Simulation summary

At the HSE06 level, LiCu3Ti2O6 (C2/m) shows a calculated VBM–CBM gap of 2.6 eV.

According to r2SCAN, the (11-1) surface of Cd2Si2AsP3 (C2) has an E_surf of 0.8 J/m^2.

According to r2SCAN+rVV10, KSnCl3 (Pna21) has a calculated VBM–CBM gap of 3.5 eV.

According to r2SCAN+rVV10, Ba7Al2Se9 (P312) has a formation energy of -2.0 eV atom⁻¹.

According to PBEsol, VCr2C2H (P-3m1) has a volume of 8 Å^3/atom.

According to HSE06, Ba2Ti2Si3O12 (P2_13) has a formation energy of -3.1 eV atom⁻¹.

According to r2SCAN+U, Mn4O7 (R-3) has a largest atomic magnetic moment of 4.01 μ_B, a net magnetization of 0.00 T and an energy advantage of parallel spin alignment over the best alternative arrangement of -10.5 meV per magnetic atom.

According to r2SCAN, the (11-23) surface of Ba2Mg2Pd3Ag12 (R-3m) has an E_surf of 0.9 J/m^2.

At the HSE06 level, InGa2Te3 (C2/m) shows a calculated VBM–CBM gap of 1.5 eV.

At the r2SCAN+rVV10 level, the (11-20) surface of ordered Hg0.5Cd0.5Te (R3m) shows an E_surf of 0.3 J/m^2.

At the r2SCAN level, Sc2NiAs (Amm2) shows a bulk elastic modulus of 110 GPa.

At the RPBE level, the (0001) surface of Ti6N7 (P-3m1) (remark: on (0001), O next to Ti, H to N) shows a dissociative chemisorption energy of H2O with fragments on neighbouring sites at the RPBE level of -0.83 eV.

According to r2SCAN, Cr2C (Pnnm) has a largest atomic magnetic moment of 1.89 μ_B, a net magnetization of 0.00 T, a spin polarization ratio at the Fermi energy (absolute value) of 0.00 % and an energy advantage of parallel spin alignment over the best alternative arrangement of -76 meV per magnetic atom.

At the r2SCAN level, TiTaAl6 (P4/mmm) shows a density ρ of 5.17 g/cm³, a signed distance to the hull of all other phases (positive above) of 2 meV/atom and a N(EF) of 0.24 per eV per atom.

According to r2SCAN, SrPb5Cu2S7 (P1) has a formation energy of -0.8 eV atom⁻¹.

At the r2SCAN+rVV10, with faces that a learned potential relaxed and DFT didn't level, LaGaF (R-3m) shows a nanoparticle formation energy ΔEf at a size of 5 nm, using slab models relaxed only with a machine-learned interatomic potential of -2.253 eV atom⁻¹.